[PBE] Mo3Se2S4, neutral S-on-Se antisite in a sheet, 36-atom cell, from the pure elements: defect formation enthalpy ΔHf = -0.3 eV
[PET-MAD-S 1.6 (machine-learned potential)] hcp Mg, neutral interstitial hydrogen atom (H_i), 36-atom supercell, referenced to the pure elements: defect formation enthalpy ΔHf = 0.1 eV
[revTPSS] monoclinic ordered GeS0.5Te0.5 (#8), neutral germanium self-interstitial (Ge_i), 36-atom supercell, referenced to the pure elements (remark: doubtful: it includes the strain energy of another functional's geometry): defect formation enthalpy ΔHf = 0.9 eV
[PET-OMat-S (machine-learned potential)] orthorhombic Cs2Ni3Se4 (#69), neutral missing nickel atom (V_Ni) (site 2 of 2), 36-atom supercell, referenced to the pure elements: defect formation enthalpy ΔHf = 1.4 eV
[MS2] rhombohedral Al2S3 (#167), neutral interstitial fluorine atom (F_i), 30-atom host supercell, Al-rich regime (remark: doubtful: it includes the strain energy of another functional's geometry): defect formation enthalpy ΔHf = 0.3 eV
[MACE-MPA-0 (machine-learned potential)] orthorhombic NbS8W3 (#25), neutral missing tungsten atom (V_W) (site 1 of 3), 24-atom supercell, referenced to the pure elements (remark: doubtful: it includes the strain energy of another functional's geometry): defect formation enthalpy ΔHf = 4.4 eV
[PBE] monoclinic NiPdSi2 (#11), neutral nickel self-interstitial (Ni_i), 32-atom supercell, referenced to the pure elements: defect formation enthalpy ΔHf = 0.1 eV
[SevenNet-0 (machine-learned potential)] orthorhombic CoFeNi (#44), neutral missing iron atom (V_Fe), 27-atom supercell, referenced to the pure elements: defect formation enthalpy ΔHf = 1.3 eV
[LDA] monoclinic ordered MoS0.75Te1.25 (#6), neutral missing tellurium atom (V_Te) (site 1 of 5), 24-atom supercell, referenced to the pure elements (remark: doubtful: it includes the strain energy of another functional's geometry): defect formation enthalpy ΔHf = 2.9 eV
[PBEsol] B2 TiZn (Pm-3m), neutral Ti vacancy, 32-atom cell, Zn-rich: defect formation enthalpy ΔHf = 1.6 eV
[PBEsol] hexagonal Rh (#194), neutral interstitial oxygen atom (O_i), 36-atom supercell, referenced to the pure elements: defect formation enthalpy ΔHf = 1.4 eV
[PBE] tetragonal MnZn3 (#123), neutral missing manganese atom (V_Mn), 32-atom host supercell, Zn-rich regime: defect formation enthalpy ΔHf = 0.5 eV
[MACE-MPA-0 (machine-learned potential)] rhombohedral ordered Ga0.5Al0.5P (#160), neutral missing gallium atom (V_Ga), 28-atom supercell, referenced to the pure elements: defect formation enthalpy ΔHf = 2.8 eV
[LDA] cubic HfIr3 (#221), neutral missing iridium atom (V_Ir), 32-atom host supercell, Hf-rich regime (remark: doubtful: it includes the strain energy of another functional's geometry): defect formation enthalpy ΔHf = 2.6 eV
[LDA] trigonal MoS7SeW3 (#156), neutral missing sulfur atom (V_S) (site 7 of 7), 48-atom supercell, referenced to the pure elements (remark: doubtful: it includes the strain energy of another functional's geometry): defect formation enthalpy ΔHf = 3.9 eV
[PBE] C54-Si2Ti, neutral missing titanium atom (V_Ti), 36-atom host supercell, Ti-rich regime (remark: doubtful: it includes the strain energy of another functional's geometry): defect formation enthalpy ΔHf = 3.8 eV
[LDA] rhombohedral InO3Sc (#148), neutral missing scandium atom (V_Sc), 40-atom supercell, referenced to the pure elements (remark: doubtful: it includes the strain energy of another functional's geometry): defect formation enthalpy ΔHf = 14.5 eV
[PBEsol] rhombohedral Bi2CoO6Sn (#146), neutral missing oxygen atom (V_O) (site 2 of 2), 30-atom supercell, referenced to the pure elements: defect formation enthalpy ΔHf = 3.7 eV
[r2SCAN] tetragonal LaNiSi (#109), neutral lanthanum self-interstitial (La_i), 30-atom supercell, referenced to the pure elements (remark: doubtful: it includes the strain energy of another functional's geometry): defect formation enthalpy ΔHf = 2.3 eV
[SevenNet-0 (machine-learned potential)] Mg3Zn2O5 (C2/m), neutral O vacancy (next to 5 Mg and 1 Zn), 30-atom cell, from the pure elements: defect formation enthalpy ΔHf = 6.5 eV
[PBEsol] rhombohedral ordered Ge0.4Si0.6 (#160), neutral missing silicon atom (V_Si) (site 6 of 6), 40-atom host supercell, Ge-rich regime (remark: doubtful: it includes the strain energy of another functional's geometry): defect formation enthalpy ΔHf = 2.5 eV
[PBEsol] CuPt-type In0.5Ga0.5As, neutral arsenic-on-indium antisite (As_In), 28-atom supercell, referenced to the pure elements (remark: doubtful): defect formation enthalpy ΔHf = 1.3 eV
[vdW-DF-cx] monoclinic Al2InN5Sc2 (#8), neutral indium-on-aluminum antisite (In_Al) (6-fold site), 30-atom supercell, referenced to the pure elements (remark: doubtful: it includes the strain energy of another functional's geometry): defect formation enthalpy ΔHf = 3.2 eV
[revPBE] cubic CaF2 (#225), neutral interstitial oxygen atom (O_i), 24-atom host supercell, Ca-rich regime: defect formation enthalpy ΔHf = 3.4 eV